When In on Ga's site in zinc-blende GaSb in F-43m (neutral) is calculated with DFT (r2SCAN), the In displacement from the ideal lattice site is 0.01 Å.

We ran DFT (r2SCAN) on the In$_{\mathrm{Al}}$ defect in alpha-aluminium oxide (charge-neutral) and found that its In displacement from the ideal lattice site is 0.15 Å.

When In on C's site in 4H-SiC in P63mc (4H polytype, hexagonal (h) C site, charge -1) is calculated with DFT (r2SCAN), the In displacement from the ideal lattice site is 0.01 Å.

We ran DFT (r2SCAN) on In on B's site in BN in F-43m (neutral) and found that its In displacement from the ideal lattice site is 0.00 Å.